Computed values

r²SCAN+rVV10 run on Zn3BeO4 (1 1 0) surface (space group No. 121) finished: semilocal EA = 4.29 eV, semilocal ionization energy = 6.39 eV
r²SCAN+rVV10 run on SrZnOTe (10-10) surface (space group No. 186) finished: semilocal EA = 2.24 eV, semilocal ionization energy = 4.72 eV
r²SCAN+rVV10 run on ErAgS2 (1 0 0) surface (space group No. 109) (remark: a learned potential puts a cut that couldn't be used 0.08 J/m² lower; 4f levels left out) finished: semilocal EA = 3.00 eV, semilocal ionization energy = 4.29 eV
r²SCAN+rVV10 run on spinel zinc gallate (1 0 0) surface finished: semilocal EA = 3.60 eV, semilocal ionization energy = 6.84 eV